The band of the Si-O stretch of OH bonded to Si (mixed with the bend of OH bonded to Si; motion of the slab's own bonds; 5 modes per cell) at the reacting site before the step Zn-O-H* + HfCl4 → Zn-O-HfCl3* + HCl (earlier: ZnMe2 binds at O-H and loses Me as CH4, then H2O replaces the grafted group's Me with OH, releasing CH4) on hydroxylated α-cristobalite SiO2(101) (single silanols, 4.9 OH/nm²) (1.6 nm² cell) was studied in r2SCAN+rVV10 (remark: such values missed their lab check in r2SCAN+rVV10), where its harmonic freq. (intensity-weighted avg.) equals 930 cm^-1 and its ν̃_harm with H replaced by ²H equals 916 cm^-1.
Within r2SCAN meta-GGA, Mg on Ga's site next to Si on Ga's site in zinc-blende GaP (F-43m) (charge 0) (remark: such values missed their lab check, which had only other elements; one k-point can split like atoms by about 0.3 eV) is found to have an initial-state Ga 2p BE shift vs. the perfect crystal (avg. of 2 atoms, 5.1 Å from defect center) of 0.18 eV and an initial-state Ga 2p core-level binding energy shift relative to the pristine crystal for an atom 5.8 Å from the defect center of 0.13 eV.
Ir on Ti's site in tetragonal SrTiO3 (I4/mcm) (charge +1, spin 1, about C1 symmetry, nucleus: O with 1 Ir at 1.89 Å, 1 Ti at 2.11 Å and 3 Sr at 2.68 to 2.79 Å, 1.89 Å from the atom with the most spin) was studied in HSE06 hybrid DFT (remark: some of the distortion may be the host's own), where its integrated p spin density inside the atomic PAW sphere equals 0.200 electrons.
An O atom (bonded to C and Hf) of intact adsorbed Hf(OiPr)4 on Ru(0001) (clean surface) (coverage 0.63 per nm²) was studied in PBEsol ΔSCF on r2SCAN+rVV10 geometries (remark: its lab check passed, but had no case like this), where its O 1s core-level binding energy relative to EF (calibrated against one experimental peak) equals 531.00 eV.